Computed values

hafnium zirconium oxide (Hf3ZrO8) in Pmm2, #25 by r2SCAN => lattice parameter a 3.583 Å, cell parameter along the b axis 7.165 Å, unit-cell parameter c 5.209 Å
intermetallic Ag2InSn in P21/m, #11, (010) surface, 9.8 Å thick layer by PBEsol => specific surface energy 0.59 J/m^2
3R-niobium(IV) sulfide, Sb on the Nb site (SbNb), doped with 25% antimony by r2SCAN => average DOS within approximately ±0.4 eV of the Fermi level 0.390 states/eV per atom
trigonal tellurium in P3221, #154, neutral Te vacancy (VTe), (0001)-oriented, in-plane biaxial strain of +1.6%, supercell size 27 atoms by rev-vdW-DF2 => mean radial displacement of the defect's first coordination shell (positive outward) -0.391 Å, largest displacement of a host atom 0.421 Å